Simulation summary

Compound	Symmetry	Method	Remark	VS2–NbS2 mixing energy (P-3m1 endmembers as reference) [meV/atom]
VNb2S6	No. 162	TM	doubtful: it includes the strain energy of another functional's geometry	7.378